Computed values

| formula | symmetry | system | method | remark | result |
|---|---|---|---|---|---|
| ScSi | No. 63 | (1 3 1)-oriented surface, outer planes as cut: Si2/Sc/Sc/Si2 at depths of 0.0/0.4/1.7/2.1 Å, axes: 4.0 × 9.9 × 3.7 Å | rev-vdW-DF2 | not checked against measurements | surface energy (at mid-range chemical potentials) 2.0 J/m²; surface energy (Si-poor limit) 2.2 J/m²; surface energy (Si-rich limit) 1.7 J/m² |
| [Ga(H₂O)₆]³⁺(aq) + C₅H₅N(aq) ⇌ [Ga(C₅H₅N)(H₂O)₅]³⁺(aq) + H₂O | - | ligand, in any protonation state: pyridine | LC-ωPBE-D3(BJ)/SMD//B3LYP-D4 with no outer waters | the same calculation in ωB97M-V/SMD missed its lab check; the method's mean absolute error on like measurements is 8.8 log units | log10 of the binding constant at 25 °C 4.8 |
| Al₃Ta | No. 139 | (1 0 1)-oriented surface, outer planes as cut: Al/Ta/Al/Al at depths of 0.0/0.9/1.8/2.6 Å, axes: 3.8 × 3.8 × 8.6 Å | rev-vdW-DF2 | not checked against measurements | surface energy (at mid-range chemical potentials) 2.5 J/m²; surface energy (Al-poor limit) 2.4 J/m²; surface energy (Al-rich limit) 2.6 J/m² |
| gas-phase negative ion formation via e⁻ + HfF₂Cl₂ → HfF₂Cl⁻ + Cl | - | - | r²SCAN-D4//ωB97X-D3(BJ) | not checked against measurements | thermochemical threshold energy at 0 K 4.22 eV |
| Bi-substituted 3C-SiC (F-43m) at a doping level of 1.5×10²¹ atoms/cm³ (3.12% of Si lattice positions) | - | periodic array of neutral dopants, at the undoped r2SCAN lattice | r2SCAN meta-GGA | the same calculation in HSE06 missed its lab check | change from spin-orbit coupling in the optical effective mass (undoped host with as many electrons in rigid bands) 0.0 % |
| 4-layer stack of BN in Ab Ca Ab Bc stacking | - | sites lettered from the bottom, anions in capitals | optB86b-vdW | not checked against measurements | calculated band gap 4.2 eV |
| surface reaction Si(CH₃)(OC(CH₃)(CHC(CH₃)(O)))(ads) → SiOC(CH₃)(CHC(CH₃)(O))(ads) + CH₃(ads) on Ru(0001) | - | - | harmonic transition-state theory on RPBE//rev-vdW-DF2 | - | log10 of the forward rate constant in s⁻¹ (200 °C) -4.9; log10 of the forward rate constant in s⁻¹ (300 °C) -1.8; log10 of the forward rate constant in s⁻¹ (400 °C) 0.3; log10 of the backward rate constant in s⁻¹ (300 °C, per site at unit coverages) 3.1 |
| a Si vacancy near the interface of Si4O5N2 on Si(001) | - | 5.0 Å into the Si from interface 2, at a site bonded to 4 Si | r2SCAN meta-GGA | one site in one model; the defect moves or rebonds away from this site; a nearby site is lower; a lower state of another sort isn't counted; the carrier is trapped on other atoms nearby; the same calculation in HSE06 missed its lab check | effective correlation energy U (charge -1) 0.94 eV |
| C | No. 227 | under a constant hydrostatic pressure of 8 GPa, in tension along [111], other stresses relaxed, stress and strain counted from the hydrostatic state | r2SCAN meta-GGA | - | shortest C-C distance (among the unstrained crystal's neighbours, at the highest stress) 1.53 Å; longest C-C distance (among the unstrained crystal's neighbours, at the highest stress) 1.81 Å |
| amorphous indium gallium oxide with an atomic In:Ga ratio of 1:1 | - | metal with a share of the trapped electrons at an O vacancy holding one H (charge -1; with two electrons trapped on metals) | r2SCAN meta-GGA | such values missed their lab check; a learned potential made the glass; some sites may ionize in a larger cell; most sites are probably less stable than at charge +1 | size of the quadrupole coupling C_Q of ⁷¹Ga (mean over 4 sites where that is Ga) 27.3 MHz; size of the quadrupole coupling C_Q of ⁷¹Ga (lowest of 4 sites where that is Ga) 12.2 MHz; size of the quadrupole coupling C_Q of ⁷¹Ga (highest of 4 sites where that is Ga) 52.8 MHz; scatter (1σ) of the size of the quadrupole coupling C_Q of ⁷¹Ga (over 4 sites where that is Ga) 18.0 MHz |
| Ge-site-doped SiGe (F-43m) with 3.7×10²⁰ Bi atoms per cm³ (1.56% of that sublattice) | - | ordered alloy, periodic array of neutral dopants, at the undoped r2SCAN lattice, no spin-orbit coupling | r2SCAN meta-GGA | not checked against measurements | energy of the conduction valley at L relative to the band edge (undoped host) 0.421 eV; change on doping in the energy of the conduction valley at L relative to the band edge -0.001 eV |
| atomic F on Ir(211) | - | - | r²SCAN+rVV10//rev-vdW-DF2 | the same calculation in rev-vdW-DF2 missed its lab check on binding energies | harmonic free energy of adsorption at 10 Pa (200 °C) -3.19 eV; harmonic free energy of adsorption at 10 Pa (300 °C) -2.98 eV; harmonic free energy of adsorption at 10 Pa (400 °C) -2.78 eV |